Calculated properties

Crystal, Space group, Case, Functional, Remark, Result
single F atom inserted into amorphous Mo2C, -, "in one cell, at the most stable site, with nearby atoms Mo 2.12, Mo 2.13, Mo 2.17, Mo 2.30 Å away", r2SCAN meta-GGA, "a most stable site has a host atom moved to another place, and a lower one may have been missed; a learned potential made the glass", "F vibrational frequency (frozen host, lowest of three modes) 230 1/cm; partial-Hessian vibrational frequency (only the F atom displaced, middle of three modes) 368 1/cm; vibration frequency of the stiffest of the three fluorine modes in a static host 455 1/cm"
gaseous Si(SH)2, -, name: bis(sulfanyl)silicon, binary-encounter-Bethe (BEB) theory on Hartree-Fock orbitals with an ωB97M-V threshold, this method missed its lab check, peak total electron-impact ionisation cross-section 11.4 Å²
monoclinic HfO2, #14, "(N_i + Ti_Hf) complex, charge +2, spin 1/2, about C1 symmetry, nucleus: O with 1 N at 1.35 Å, 1 Ti at 2.18 Å and 2 Hf at 2.30 to 2.43 Å, 1.35 Å from the atom with the most spin", HSE06 hybrid DFT, -, l = 1 component of the spin population in the atom's PAW sphere 0.100 electrons
H interstitial near SiO2 on both polar faces of Al0.25Ga0.75N, -, "3.6 Å into the amorphous SiO2 from interface 1, the metal face, (0001), of Al0.25Ga0.75N against SiO2, bonded to 1 O at charge +1, bonded to 1 Si at charge -1", HSE06 hybrid DFT, one site in one model; the defect moves or rebonds away from this site; not converged with the cell's size; its depth differs with its charge; this method missed its lab check, U_eff (q = 0) -3.08 eV
amorphous Ga-Zn oxide (Ga:Zn = 1:5), -, "Zn atom (bonded to 4 O; 3.99 Å from the defect) at an O vacancy holding one H (charge -1; as H on metal; the missing O was bonded to 1 Ga and 3 Zn; nearest metals Zn at 1.6 Å, Zn at 2.2 Å, Zn at 2.2 Å, Ga at 2.3 Å and Zn at 3.3 Å)", LAK on r2SCAN geometries, "such values missed their lab check; a learned potential made the glass; it may ionize in a larger cell; metals trap two of the electrons, and in HSE06 such forms are almost never as stable as charge +1", ⁶⁷Zn quadrupole coupling C_Q (eQV_zz/h) -22.4 MHz
hydroxylated α-Al2O3(0001) slab carrying 15.3 bridging OH groups per square nanometer of surface, -, "C atom (in C10H14IrO4; bonded to O and 2 C; C-O 1.28 Å, C-C 1.40 to 1.50 Å; one of 2 alike) of the adsorbed product of the step O-H* + Ir(acac)3 → O-Ir(acac)2* + Hacac, coverage 0.73 per nm²", HSE06 ΔSCF on r2SCAN+rVV10 geometries, "not checked against measurements; the product may have lower forms; less sure, as electrons probably drifted into a level that the hole pulls down", core-level C 1s binding-energy shift (relative to C bonded to O and 2 C in gaseous Ir(acac)3) -0.88 eV
a-Si3N4 surface model with 4.3 NH2 sites and 4.3 NH sites per nm², -, "etch step (*N)3SiF + HF(g) → (*N)2SiF2 + *NH (HF breaking the Si-N back bond, with a neighbouring group of the surface as the proton's relay), at the Si that starts bonded to F at 1.60, N at 1.73, N at 1.76 and N at 1.78 Å, whose 1.78 Å bond breaks, 1.16 nm² cell", rev-vdW-DF2//r2SCAN+rVV10, "r2SCAN+rVV10 missed its lab check on barriers; a higher saddle may lie on the way; its edge-sharing tetrahedra may be unusually reactive; one patch of a glass that a learned potential made; one site of one small amorphous model; the surface is metastable, as it has a lower form", barrier height ΔE‡ above the adsorbed pre-reaction complex 1.44 eV; transition-state energy relative to the separated reactants 0.63 eV; ΔE‡_rev 2.46 eV
"Cl on TaSi2(10-12), Si-terminated and precovered with 5.9 Si adatoms/nm²", -, 1.53 nm² cell, optB88-vdW//rev-vdW-DF2, the same calculation in rev-vdW-DF2 missed its lab check on clean surfaces; the search may have missed a lower arrangement of the layer, "Ead (negative = bound) -3.40 eV; E_ads − E_ads(clean surface), positive if weaker 0.17 eV"
zinc-blende InP, #216, "Rh_In, net spin 1 μB at charge +1 and 2 μB at charge 0", HSE06 hybrid DFT, "the spin is unsure; such barriers missed their lab check, and real ones can be far lower", Marcus barrier for electron capture in charge state +1 0.59 eV; Marcus barrier for hole capture in charge state 0 0.14 eV
In-Ga-O in the amorphous phase (In:Ga at. ratio 3:1), -, "O atom (bonded to 2 In and 2 Ga at 1.96 to 2.26 Å), defect-free, quenched sample 5", r2SCAN meta-GGA, "such values missed their lab check; a learned potential made the glass; the sign means little, as η is near 1", ¹⁷O quadrupolar coupling constant C_Q -2.71 MHz; electric field gradient asymmetry parameter 0.93
In1 Sb1, #216, "in shear on (111) along [1-10], other stresses relaxed", r2SCAN meta-GGA, -, minimum In–Sb distance at maximum stress among atoms that are neighbors in the unstrained crystal 2.82 Å; d_max(In–Sb) at peak stress over pairs that are neighbors at zero strain 2.91 Å
HfZrO4, Pc, "vacancy of O next to a vacancy of O, on the O site with 2 Hf + 2 Zr neighbours at a mean 2.19 Å and the O site with 2 Hf + 2 Zr neighbours at a mean 2.19 Å, net spin 1 μB at charge -1 and 0 μB at charge -2, in a metastable form at charge -2", r2SCAN + one-dimensional multiphonon theory with HSE06 coupling, "one charge is never the lowest (negative U); such values missed their lab check badly, and real capture can be far faster", electron capture cross section by direct multiphonon emission at 300 K for the defect in charge state -1 2.8e-18 cm²
wurtzite AlN, -, "Re_Al, charge -1, spin 5/2, about C3v symmetry", DD-PBE0 on HSE06 geometries, -, total net spin on aluminum atoms 0.50 electrons; total net spin on nitrogen atoms 1.06 electrons; total net spin on rhenium atoms 3.43 electrons
bare TiN (100) substrate, -, "C atom (in C6H14N; bonded to 3 H and C; one of 4 alike) of the adsorbed product of the step SiH3* → SiH2* + H* (earlier: SiH3(NiPr2) dissociates at its bond to NiPr2), coverage 0.86 per nm²", PBEsol ΔSCF on r2SCAN+rVV10 geometries, "its lab check passed, but had no case like this; the product may have lower forms; the hole is probably overscreened in this small cell", "binding energy of the C 1s photoemission line (zero at the Fermi level, calibrated using one measured line) 285.38 eV"
Si52N56H16 supercell representing Si-rich amorphous SiN:H with 13 at% H, -, "reaction Si-Si + HCl → Si-Cl + H-Si of one molecule with one Si-Si bond, at one 2.43 Å bond picked for a low transition state, with the attacked Si bonded to 1 H, 2 N and 1 Si, and the leaving Si to 3 N and 1 Si at angles of 91°, 98° and 145° to the bond", rev-vdW-DF2 on r2SCAN+rVV10 geometries, the same calculation in r2SCAN+rVV10 missed its lab check on reaction energies; the glass is a bond-switching model, "ΔE_rxn (vs. free molecule + empty glass, negative = favourable) -0.08 eV"
In-Zn-O in the amorphous phase (In:Zn at. ratio 2:1), -, "Zn atom (bonded to 4 O at 1.93 to 2.07 Å), defect-free, quenched sample 3", HSE06 on r2SCAN geometries, such values missed their lab check; a learned potential made the glass, ⁶⁷Zn quadrupole coupling C_Q (eQV_zz/h) 26.7 MHz
amorphous 2:1:3 indium-gallium-zinc oxide, -, "O atom (bonded to 2 In and 2 Zn; 3.13 Å from the defect) at interstitial H (charge +1; as a hydroxyl; nearest metals In at 2.5 Å, In at 2.6 Å, Ga at 2.6 Å, Zn at 2.7 Å and In at 2.7 Å)", r2SCAN meta-GGA, "not checked against measurements; a learned potential made the glass; without the cell's charged background, about 0.2 eV higher per unit of positive charge; with the core hole its sign may differ", initial-state O 1s binding energy relative to the average for oxygen in the defect-free film 0.50 eV; defect-induced initial-state shift in the O 1s binding energy of the same atom 0.16 eV
MgF2(110) surface, -, "reaction Mg* + 2 F* + N2H4(g) → Mg vacancy + MgF2(N2H4)(g) at a top Mg atom (originally bonded to 5 F), 1.58 nm² cell", r2SCAN+rVV10, not checked against measurements, overall energy of reaction per atom etched 4.80 eV
"Br-terminated Si(100)-(2×1), one Br per dimer atom, after substituting F for 5.1 Br per nm²", -, "reaction Br(surface) + HF(g) → F(surface) + HBr(g), 1.18 nm² cell", RPBE//r2SCAN+rVV10, r2SCAN+rVV10 missed its lab check on metals, mean reaction energy between zero coverage and this coverage -0.28 eV; average ΔE of reaction over the coverage range from 3.4 per nm² to the present coverage -0.16 eV
an N vacancy near the interface of SiO2 on GaN(1-100), -, "6.2 Å into the GaN from interface 1, at a site bonded to 4 Ga", HSE06 hybrid DFT, one site in one model, "net spin polarization N↑ − N↓ in charge state -1 0.00 Bohr magnetons; shortest distance between Ga atoms on opposite sides of the vacancy, charge state -1 2.68 Å"
"ZnO:Tl (P63mc, [Tl] = 1.2×10²¹ cm⁻³, 2.78% of Zn sites)", -, "periodic array of neutral dopants, at the undoped r2SCAN lattice, no spin-orbit coupling", r2SCAN meta-GGA, not checked against measurements; its carriers are neither clearly free nor bound; the conduction band edge is ill-defined, shift ΔE of the lowest CBM-derived majority-spin level upon doping -0.453 eV; spectral weight of the lowest level arising from conduction-band-edge splitting in the majority-spin channel 79 %; shift of the second-lowest majority-spin component of the split CBM relative to the undoped CBM 1.122 eV; spectral weight of the second-lowest CBM-derived level (majority spin) 20 %
the reaction Ni(CH2CHCH2)(Cp)* + H* → Ni(Cp)* + CH3CHCH2* on Si-terminated NiSi2(111) precovered with 5.2 H per nm², -, 1.15 nm² cell, r2SCAN+rVV10//rev-vdW-DF2, "the same calculation in rev-vdW-DF2 missed its lab check on clean surfaces' barriers; the barrier may be too high, as the path starts above the reactants' lowest state; a lower path, on which other bonds change too, may exist; the path may rise further; only an estimate, as no saddle converged", activation barrier from reactants adsorbed at infinite separation 2.03 eV
quartz (SiO2), #154, "(V_O + F_O) complex, net spin 1 μB at charge +2 and 0 μB at charge +1, in a metastable form at charge +2", r2SCAN meta-GGA, "one charge is never the lowest (negative U); the pair isn't bound at some charges; one charge would lose its carrier to a band; from an extrapolated curve; such barriers missed their lab check, and real ones can be far lower", Marcus barrier for hole capture in charge state +1 0.93 eV
the reaction cyclo[C(CH3)(O)CHCHCHCH]* → (MeCp)* + O* on Rh(100), -, -, harmonic transition-state theory on r2SCAN+rVV10//rev-vdW-DF2, the same calculation in rev-vdW-DF2 missed its lab check on barriers, "log10 k_fwd (s⁻¹) at 200 °C 5.9; log10 k_fwd (s⁻¹) at 300 °C 7.3; log10 k_fwd (s⁻¹) at 400 °C 8.2; 300 °C reverse rate constant per site at unit coverages, log10(k/s⁻¹) -1.8"
"three-step thermal ALD of Pt on the Pt(111) surface with sequential Pt(CH3)2(CO)2, NH3 and H2 exposures", -, "doses: 10 Pa for 2 s then 100 Pa for 10 s then 100 Pa for 10 s, with 5 s purges", a mean-field microkinetic model on rev-vdW-DF2 (worse than guessing on published processes), "this model missed its lab check; the model has no sink for the precursor's carbon, so any that stays limits growth; saturation is unsure, as dense layers rebuild the surface; self-limited growth", net number of Pt atoms deposited per unit area per cycle at 200 °C 7.5 atoms/nm²; net number of Pt atoms deposited per unit area per cycle at 300 °C 5.9 atoms/nm²; net number of Pt atoms deposited per unit area per cycle at 400 °C 5.1 atoms/nm²
Mg substituting for Si at the coincidence interface of Si-terminated CoSi2(111) with two sheets of graphene, -, "one solute atom per 1.10 nm², matched at 3:7 surface cells, rotated by 10.9°, graphene strained by 0.1% and 0.1%", rev-vdW-DF2, "the same calculation in r2SCAN missed its lab check; an idealized interface, with no sites tried inside the graphene", "Rice-Wang embrittlement energy per solute atom, signed negative for embrittlers and positive for cohesion enhancers, solute ending up on the CoSi2 fracture surface 0.12 eV"
monoclinic ZrO2, P21/c, "La on Zr's site next to Ti on Zr's site, in its lowest form at each charge", DD-r2SCAN, not checked against measurements, "relaxation volume for q = -1, EF at the VBM 11.7 Å^3; relaxation volume in charge state -1 with the Fermi level at the conduction band minimum 11.4 Å^3; ∂E^f/∂ε_biax, (001) plane, tensile ε > 0, q = -1, EF = VBM -111 meV/%; dE_f/dε (uniaxial stress ∥ [100], tensile ε > 0, q = -1, EF = E_VBM) -97 meV/%"
amorphous In-Ga-Zn oxide (In:Ga:Zn = 3:2:1), -, "O atom (bonded to 2 In and 1 Zn; to 2 In, 1 Ga and 1 Zn without the defect; 3.51 Å from the defect) at interstitial H (charge +1; as a hydroxyl; nearest metals Ga at 2.5 Å, In at 2.6 Å, In at 2.7 Å, In at 2.8 Å and In at 2.8 Å)", r2SCAN meta-GGA, such values missed their lab check; a learned potential made the glass, ¹⁷O quadrupolar coupling constant C_Q 4.10 MHz; electric field gradient asymmetry parameter 0.42
the reaction SiClF* → SiCl* + F* on Si-terminated HfSi(210) (axes b < c < a), -, -, r2SCAN+rVV10//rev-vdW-DF2, the same calculation in rev-vdW-DF2 missed its lab check, transition-state energy relative to the adsorbed reactant 0.61 eV
step CHCHCHCHC* → CHCHCHC* + CH* on the (001) surface of η2-CuAl (b < c < a) with Al/Cu termination, -, -, harmonic transition-state theory on optB88-vdW//rev-vdW-DF2, the same calculation in rev-vdW-DF2 missed its lab check on barriers, "log10 k_fwd (s⁻¹) at 200 °C -1.4; log10 k_fwd (s⁻¹) at 300 °C 1.1; log10 k_fwd (s⁻¹) at 400 °C 2.8; 300 °C reverse rate constant per site at unit coverages, log10(k/s⁻¹) 3.8"
amorphous In-Ga-Zn oxide (In:Ga:Zn = 1:1:2), -, "In atom (bonded to 5 O; 2.78 Å from the defect) at interstitial H (charge +1; as a hydroxyl; nearest metals Zn at 2.4 Å, Zn at 2.6 Å, Ga at 2.6 Å, In at 2.8 Å and Ga at 2.8 Å)", HSE06 on r2SCAN geometries, "such values missed their lab check, which had only other elements; a learned potential made the glass", C_Q(¹¹⁵In) -214 MHz
reaction WH2Cp2(g) + 4/3 (CH3)2NNH2(g) → W(s) + 2 cyclo[CH2CH2CH2CHCH](g) + 4/3 CH3NCH2(g) + 2/3 N2(g), -, -, rev-vdW-DF2, "this method missed its lab check, putting depositions too far uphill", reaction energy (electronic) -1.81 eV; reaction Gibbs energy at 200 °C with all gaseous species at partial pressures of 1 bar -3.21 eV; reaction Gibbs energy at 300 °C with all gaseous species at partial pressures of 1 bar -3.50 eV; reaction Gibbs energy at 400 °C with all gaseous species at partial pressures of 1 bar -3.78 eV